Simulation summary

1. Ir in Fm3̄m, cleavage fracture on a (111) plane decorated with W_Ir substitutional defects, 3.91 W atoms/nm² (1 per 4 primitive surface cells), charge-neutral supercell, cleaved between atomic layers 2.22 Å apart: r2SCAN meta-GGA (remark: this method missed its lab check) change in the relaxed work of separation per W atom (its segregation energy from the crystal to the new surface, negative if it embrittles) 0.45 eV, relative change in the relaxed work of separation (from the pure crystal's) 5.6 %